Computed values

At the LDA level, PbZrSe$_3$ (Cm) (remark: doubtful: the average over energy may be far from the value at the Fermi level itself, and can even change the other way) shows a density of states N(E) averaged over approximately E$_F$ ± 0.4 eV of 0.237 states/eV per atom.
At the SevenNet-0 (machine-learned potential) level, a neutral missing Ge atom in germanium nitride (Ge$_3$N$_4$) (I-43d) (Ge-rich environment, 28 atoms per supercell) shows a formation energy of 8.32 eV.
At the r²SCAN level, the (110) facet of Ni$_2$GaAl (Fm-3m) (4.1 Å slab) shows an electron work function of 4.86 eV.
At the r²SCAN level, the (11-20) surface of Al2PSb (P3m1) (14.3 Å film) shows an E$_{vac}$ − E$_{VBM}$ of 4.94 eV.
At the LDA level, the (11-20) facet of MgZnO$_2$ (P-6m2) (7.0 Å slab) shows an electron affinity of 3.88 eV.
According to PBEsol, the (010) facet of Hf$_3$Zr$_2$C$_5$ (Immm) (6.9 Å slab) has a density of states N(E) averaged over approximately E$_F$ ± 0.2 eV of 0.164 states/eV per atom.
At the MACE-MPA-0 (machine-learned potential) level, a neutral missing Se atom (next to 1 Ti and 2 Zr) in a sheet of ZrTiSe$_2$Te$_2$ (36-site supercell, all Δμ = 0 relative to the elemental phases) shows a formation energy of 2.58 eV.
At the PBEsol level, the (010) facet of FeNiB$_2$ (Amm2) (4.3 Å slab) shows a surface energy σ of 3.38 J/m2.
According to PBE, the (11-20) facet of MgPb$_3$ (P-6m2) (7.0 Å slab) has a nearest-neighbor distance averaged over all atoms of 3.165 Å, a slab thickness d between the centres of the outermost atoms of 4.770 Å and a minimum distance between any two atoms of 3.110 Å.
At the r²SCAN level, orthorhombic indium vanadate (remark: doubtful: it includes the strain energy of another functional's geometry) shows a formation enthalpy of -2.30 eV/atom.
According to PBE, Sb substituting for S (site 1 of 2) in LiHS (Pmc21) (1 in 8) has a net spin magnetisation per cell of 1 μ_B and a largest atomic spin magnetic moment of 0.168 μ_B.
At the PBE+D3(BJ) level, a Mg dopant on a Zn site in CdZnO$_2$ (P-4m2) (substituted fraction x = 1/8) (remark: doubtful: it includes the strain energy of another functional's geometry) shows an energy of substitution of -2.28 eV.
At the vdW-DF-C09 level, CdGeI$_4$ (Pm) (remark: doubtful: it includes the strain energy of another functional's geometry) shows a formation enthalpy of -0.89 eV/atom.
At the PBEsol level, β-tin-type InSb (I-4m2) shows a formation enthalpy of -0.02 eV/atom. As measured, InSb (F-43m) has a formation enthalpy of -30.5 kJ/mol (298.15 K).
At the PBEsol level, TaNb$_3$Cr$_8$ (P3m1) shows a density of 8.965 g/cm³, a nearest-neighbor distance averaged over all atoms of 2.538 Å, a cell length a of 4.843 Å, a c-axis lattice parameter of 7.986 Å, an average distance from Ta to its 16 nearest neighbors of 2.877 Å and an average distance from Nb to its 16 nearest neighbors of 2.878 Å.
At the PBE level, a neutral Zr vacancy in HfGeZr2S8 (P-42m) (24-atom cell) shows a mean outward relaxation of the nearest neighbours around the defect of 0.077 Å and a maximum host-atom displacement of 0.208 Å.
At the HSE06 level, the (0001) facet of α-quartz germanium dioxide (9.6 Å slab) shows a calculated energy gap of 5.13 eV. Experimentally, bulk GeO2 (hexagonal, quartz type, P3121) has a band gap of 6.6 eV.
At the PBE+D3(BJ) level, a nanosheet of HfSSe (R3m) (2L) (remark: doubtful) shows an electron affinity of 5.84 eV.
At the r²SCAN level, the (010) facet of C54 titanium digermanide (10.7 Å slab) shows a nearest-neighbor distance averaged over all atoms of 2.606 Å, a slab thickness d between the centres of the outermost atoms of 9.857 Å and a minimum distance between any two atoms of 2.557 Å.
At the PET-OMAD-S (machine-learned potential) level, IrPtSi$_2$ (Pmc2$_1$) shows a Hill-averaged shear modulus G$_H$ of 83.74 GPa and a Hill Young's modulus E$_H$ of 220.8 GPa.
According to PBEsol, the (11-20) facet of sodium tantalate (NaTaO$_3$) (R3c) (11.0 Å slab) has an electron affinity of 3.51 eV.
According to LDA, the (100) facet of hafnium oxide (HfO$_2$) (Pca2$_1$) (5.2 Å slab) has an electron affinity of 3.68 eV. Experimentally, HfO2 (phase not stated) has an electron affinity of 2.7 eV.
According to LDA, the (11-20) facet of Ga$_2$AlPAs$_2$ (P3m1) (5.9 Å slab) has an electron affinity of 5.08 eV.
According to LDA, a neutral Sb antisite on the Ga site in InGaAsSb (R3m) (52-site supercell, all Δμ = 0 relative to the elemental phases) has a formation energy of 1.12 eV.